Task: estimate the r2SCAN result for Ta on Hf's site next to interstitial H in HfZrO4 (space group Pc) (polar orthorhombic phase, Hf and Zr in alternate (001) planes, charge 0, C1 symmetry, atom: the defect's H, with 1 Ta, 5 O and 1 Zr as neighbours).
Answer: on-site IFC along the stiffest principal axis (rest of the lattice fixed) 11.6 eV/Å², on-site IFC (intermediate axis, other atoms fixed) 5.65 eV/Å², smallest eigenvalue of the on-site force-constant matrix with all other atoms held fixed 5.01 eV/Å² and decrease in harmonic zero-point energy on replacing hydrogen with deuterium 75 meV

Q: What does r2SCAN give for a hydrogen–carbon defect pair (H_i–C_i) in 4H-SiC (4H polytype, charge -1, C1 symmetry, atom: the defect's C, with 1 H, 1 C and 2 Si as neighbours) (remark: further local modes may be missing)?
A: The on-site IFC along the stiffest principal axis (rest of the lattice fixed) is 55.7 eV/Å², the on-site IFC (intermediate axis, other atoms fixed) is 43.3 eV/Å² and the smallest eigenvalue of the on-site force-constant matrix with all other atoms held fixed is 19.4 eV/Å².

Q: What does r2SCAN give for a copper–boron defect pair (Cu_i–B_Si) in α-quartz SiO2 (charge +1, C1 symmetry, atom: the defect's B, with 4 O and 1 Cu as neighbours)?
A: The on-site IFC along the stiffest principal axis (rest of the lattice fixed) is 43.4 eV/Å², the on-site IFC (intermediate axis, other atoms fixed) is 26.9 eV/Å² and the smallest eigenvalue of the on-site force-constant matrix with all other atoms held fixed is 14.4 eV/Å².

Task: estimate the r2SCAN result for Be on Ga's site in zinc-blende GaAs (space group F-43m) (charge -1, Td symmetry, atom: the defect's Be, with 4 As as neighbours).
Answer: on-site IFC along the stiffest principal axis (rest of the lattice fixed) 6.81 eV/Å², on-site IFC (intermediate axis, other atoms fixed) 6.81 eV/Å² and smallest eigenvalue of the on-site force-constant matrix with all other atoms held fixed 6.80 eV/Å²

Q: What does r2SCAN give for phosphorus incorporated on the hafnium sublattice (PHf) in m-HfO2 (charge -1, C1 symmetry, atom: the defect's P, with 3 O as neighbours)?
A: The on-site IFC along the stiffest principal axis (rest of the lattice fixed) is 30.6 eV/Å², the on-site IFC (intermediate axis, other atoms fixed) is 27.6 eV/Å² and the smallest eigenvalue of the on-site force-constant matrix with all other atoms held fixed is 22.0 eV/Å².

Q: What does r2SCAN give for a carbon–boron defect pair (CN–BSi) in beta-Si3N4 (charge +1, C1 symmetry, atom: the defect's B, with 3 N as neighbours)?
A: The on-site IFC along the stiffest principal axis (rest of the lattice fixed) is 37.2 eV/Å², the on-site IFC (intermediate axis, other atoms fixed) is 34.9 eV/Å² and the smallest eigenvalue of the on-site force-constant matrix with all other atoms held fixed is 12.9 eV/Å².

Q: What does r2SCAN give for B on Si's site next to interstitial C in diamond cubic Si (space group Fd-3m) (charge +1, C3v symmetry, atom: the defect's B, with 1 C and 1 Si as neighbours) (remark: the structure may be metastable in r2SCAN)?
A: The on-site IFC along the stiffest principal axis (rest of the lattice fixed) is 51.8 eV/Å², the on-site IFC (intermediate axis, other atoms fixed) is 4.19 eV/Å² and the smallest eigenvalue of the on-site force-constant matrix with all other atoms held fixed is 3.95 eV/Å².

Task: estimate the r2SCAN result for a hydrogen–hydrogen defect pair (H_i–H_i) in w-AlN (charge 0, C3v symmetry, atom: the other of the defect's two H, with 1 H and 3 Al as neighbours).
Answer: on-site IFC along the stiffest principal axis (rest of the lattice fixed) 34.8 eV/Å², on-site IFC (intermediate axis, other atoms fixed) 5.84 eV/Å², smallest eigenvalue of the on-site force-constant matrix with all other atoms held fixed 5.80 eV/Å² and decrease in harmonic zero-point energy on replacing hydrogen with deuterium 90 meV

Q: What does r2SCAN give for a hydrogen–hydrogen defect pair (H_i–H_i) in corundum (Al2O3) (charge 0, Ci symmetry, atom: one of the defect's two H, with 1 H as neighbours)?
A: The on-site IFC along the stiffest principal axis (rest of the lattice fixed) is 43.9 eV/Å², the on-site IFC (intermediate axis, other atoms fixed) is 5.61 eV/Å², the smallest eigenvalue of the on-site force-constant matrix with all other atoms held fixed is 2.32 eV/Å² and the decrease in harmonic zero-point energy on replacing hydrogen with deuterium is 83 meV.

Q: What does r2SCAN give for an oxygen–beryllium defect pair (OC–BeC) in diamond (C) (charge -2, Cs symmetry, atom: the defect's O, with 2 C and 1 Be as neighbours)?
A: The on-site IFC along the stiffest principal axis (rest of the lattice fixed) is 39.0 eV/Å², the on-site IFC (intermediate axis, other atoms fixed) is 37.5 eV/Å² and the smallest eigenvalue of the on-site force-constant matrix with all other atoms held fixed is 18.5 eV/Å².

Q: What does r2SCAN give for a carbon–aluminum defect pair (CO–AlZr) in monoclinic ZrO2 (charge +3, at a 3-fold site of O, C1 symmetry, atom: the defect's C, with 2 O and 1 Al as neighbours)?
A: The on-site IFC along the stiffest principal axis (rest of the lattice fixed) is 64.0 eV/Å², the on-site IFC (intermediate axis, other atoms fixed) is 51.5 eV/Å² and the smallest eigenvalue of the on-site force-constant matrix with all other atoms held fixed is 12.1 eV/Å².

Q: What does r2SCAN give for C on O's site next to a vacancy of O in β-Ga2O3 (space group C2/m) (charge +2, at a 3-fold site of O and a 4-fold site of O, C1 symmetry, atom: the defect's C, with 1 O and 3 Ga as neighbours) (remark: the structure may be metastable in r2SCAN)?
A: The on-site IFC along the stiffest principal axis (rest of the lattice fixed) is 27.5 eV/Å², the on-site IFC (intermediate axis, other atoms fixed) is 20.1 eV/Å² and the smallest eigenvalue of the on-site force-constant matrix with all other atoms held fixed is 15.0 eV/Å².

Q: What does r2SCAN give for Zn on In's site next to interstitial H in bixbyite In2O3 (space group Ia-3) (charge 0, C1 symmetry, atom: the defect's H, with 1 O as neighbours)?
A: The on-site IFC along the stiffest principal axis (rest of the lattice fixed) is 28.5 eV/Å², the on-site IFC (intermediate axis, other atoms fixed) is 4.63 eV/Å², the smallest eigenvalue of the on-site force-constant matrix with all other atoms held fixed is 3.46 eV/Å² and the decrease in harmonic zero-point energy on replacing hydrogen with deuterium is 86 meV.

Task: estimate the r2SCAN result for substitutional carbon (CGe) in diamond-cubic Ge (space group Fd-3m) (at the measured lattice, charge 0, Td symmetry, atom: the defect's C, with 4 Ge as neighbours).
Answer: on-site IFC along the stiffest principal axis (rest of the lattice fixed) 10.8 eV/Å², on-site IFC (intermediate axis, other atoms fixed) 10.8 eV/Å² and smallest eigenvalue of the on-site force-constant matrix with all other atoms held fixed 10.8 eV/Å²

Q: What does r2SCAN give for Al on Zn's site next to interstitial O in InGaZnO4 (space group P2/m) (Ga and Zn ordered in rows, charge -1, C1 symmetry, atom: the defect's O, with 1 Al, 1 Ga and 1 Zn as neighbours) (remark: further local modes may be missing)?
A: The on-site IFC along the stiffest principal axis (rest of the lattice fixed) is 43.3 eV/Å², the on-site IFC (intermediate axis, other atoms fixed) is 12.4 eV/Å² and the smallest eigenvalue of the on-site force-constant matrix with all other atoms held fixed is 4.24 eV/Å².

Task: estimate the r2SCAN result for a silicon–aluminum defect pair (SiY–AlY) in C-type Y2O3 (charge -1, C1 symmetry, atom: the defect's Si, with 3 O as neighbours) (remark: the structure may be metastable in r2SCAN).
Answer: on-site IFC along the stiffest principal axis (rest of the lattice fixed) 22.5 eV/Å², on-site IFC (intermediate axis, other atoms fixed) 16.6 eV/Å² and smallest eigenvalue of the on-site force-constant matrix with all other atoms held fixed 12.8 eV/Å²

Task: estimate the r2SCAN result for a lithium–boron defect pair (LiBe–BBe) in wurtzite BeO (space group P63mc) (charge 0, Cs symmetry, atom: the defect's Li, with 4 O as neighbours).
Answer: on-site IFC along the stiffest principal axis (rest of the lattice fixed) 10.9 eV/Å², on-site IFC (intermediate axis, other atoms fixed) 9.99 eV/Å² and smallest eigenvalue of the on-site force-constant matrix with all other atoms held fixed 9.33 eV/Å²

Task: estimate the r2SCAN result for an oxygen–carbon defect pair (ON–CN) in sinoite (Si2N2O) (charge +1, C1 symmetry, atom: the defect's C, with 3 Si as neighbours).
Answer: on-site IFC along the stiffest principal axis (rest of the lattice fixed) 39.6 eV/Å², on-site IFC (intermediate axis, other atoms fixed) 33.8 eV/Å² and smallest eigenvalue of the on-site force-constant matrix with all other atoms held fixed 8.47 eV/Å²

Task: estimate the r2SCAN result for a nitrogen–sulfur defect pair (N_i–S_N) in alpha-GaN (charge 0, Cs symmetry, atom: the defect's S, with 1 N and 3 Ga as neighbours).
Answer: on-site IFC along the stiffest principal axis (rest of the lattice fixed) 38.3 eV/Å², on-site IFC (intermediate axis, other atoms fixed) 29.2 eV/Å² and smallest eigenvalue of the on-site force-constant matrix with all other atoms held fixed 2.49 eV/Å²

Task: estimate the r2SCAN result for a hydrogen–fluorine defect pair (H_i–F_O) in anatase (TiO2) (charge +2, C1 but nearly Cs symmetry, atom: the defect's H, with 1 O as neighbours) (remark: the defect's name may not fit its relaxed structure).
Answer: on-site IFC along the stiffest principal axis (rest of the lattice fixed) 44.7 eV/Å², on-site IFC (intermediate axis, other atoms fixed) 3.01 eV/Å², smallest eigenvalue of the on-site force-constant matrix with all other atoms held fixed 2.02 eV/Å² and decrease in harmonic zero-point energy on replacing hydrogen with deuterium 90 meV

Q: What does r2SCAN give for an oxygen–nitrogen defect pair (OP–NP) in zinc blende InP (space group F-43m) (charge 0, Cs symmetry, atom: the defect's N, with 4 In as neighbours)?
A: The on-site IFC along the stiffest principal axis (rest of the lattice fixed) is 9.87 eV/Å², the on-site IFC (intermediate axis, other atoms fixed) is 9.68 eV/Å² and the smallest eigenvalue of the on-site force-constant matrix with all other atoms held fixed is 7.76 eV/Å².